First-principles data

| Formula | Symmetry | Case | Theory | E_f [eV atom⁻¹] |
|---|---|---|---|---|
| MoLa₃Sb₅ | No. 193 | no spin | r²SCAN+rVV10 | -0.9 |
| OsRhGeP7 | P1 | - | r2SCAN | -0.5 |
| Al₃RhNi₂ | No. 123 | - | PBEsol | -0.8 |
| Tl₂PtBa | No. 166 | - | r²SCAN+rVV10 | -0.4 |